Calculated properties

With HSE06-D3//r2SCAN+rVV10, we obtain for Sn(iPr)(NMe2)3 adsorbed on hydroxylated α-Al2O3(0001), with 15.3 bridging OH per nm² (coverage 0.73 × 10¹⁴ cm⁻², molecular state) (remark: not checked against measurements) an electronic adsorption energy ΔE_ads, exothermic negative of -1.24 eV.
With rev-vdW-DF2, we obtain for NH3 adsorbed on Rh(111) precovered with 1.3 acac per nm² (1.57 nm² cell, acac: acetylacetonate) (remark: this method missed its lab check on clean surfaces) an adsorbate binding energy (negative = attractive) of -1.28 eV.
Calculations on SiHCl₃ at the β-Si₃N₄(0001) surface with F and NH densities of 6.0 and 6.0 per nm² (coverage 0.67 × 10¹⁴ cm⁻², molecular state) with ωB97M-V//r2SCAN+rVV10 (remark: not checked against measurements) yield an electronic adsorption energy ΔE_ads, exothermic negative of -0.50 eV.
With r2SCAN+rVV10, we obtain for ZnEt2 adsorbed on bare amorphous InGaZnO4 (coverage 0.86 per nm², intact) (remark: not checked against measurements; one small patch, and a learned potential made the glass; at best metastable, as a reacted form is lower in r2SCAN+rVV10) an electronic adsorption energy ΔE_ads, exothermic negative of -1.75 eV.
With RPBE-D3//r2SCAN+rVV10, we obtain for GaMe3 adsorbed on chlorinated rutile TiO2(110), with 2.6 terminal Cl and 2.6 bridging Cl per nm² (coverage 0.87 × 10¹⁴ cm⁻², molecular state) (remark: not checked against measurements; depends on the slab's thickness; at best metastable, as a reacted form is lower in r2SCAN+rVV10) an electronic adsorption energy ΔE_ads, exothermic negative of -0.74 eV.
Calculations on atomic F adsorbed on α-cristobalite SiO2(101) with 4.9 F per nm² (areal density of adsorbates: 0.61 nm⁻²) with HSE06-D3//r2SCAN+rVV10 (remark: not checked against measurements; a bond of the surface opens) yield an electronic adsorption energy ΔE_ads, exothermic negative of -0.76 eV and an adsorption energy referenced to half a gas-phase F₂ molecule of 0.01 eV.
With optB88-vdW//rev-vdW-DF2, we obtain for CH3OH adsorbed on Mo(110) precovered with 7.1 F per nm² (1.12 nm² cell) (remark: the same calculation in rev-vdW-DF2 missed its lab check on clean surfaces) an adsorbate binding energy (negative = attractive) of -0.98 eV and an adsorption energy penalty vs. the clean surface (positive = weaker binding) of -0.11 eV.
Calculations on N2H4 adsorbed on Si(100)-(2×1), with one Cl on each dimer atom (coverage 0.85 per nm², intact) with ωB97M-V//r2SCAN+rVV10 (remark: not checked against measurements) yield an electronic adsorption energy ΔE_ads, exothermic negative of -0.40 eV.